PbNb₂O₆ in P3̄1m, #162 | PBEsol | lowest optical phonon at the zone centre (negative if imaginary) -94.40 cm⁻¹ | mean electronic relative permittivity 5.762 | long-wavelength refractive index (mean over directions) 2.401 | birefringence (extraordinary less ordinary index) -0.214; vs expt.: PbNb2O6 (changbaiite (trigonal), R3m): refractive index 2.485 (at 589 nm, along c)